Simulation summary

According to SevenNet-0 (machine-learned potential), Hf₃ZrO₈ (I4̄2m) has an energy of mixing from HfO2 and ZrO2 in the P42/nmc structure of -0.701 meV/atom.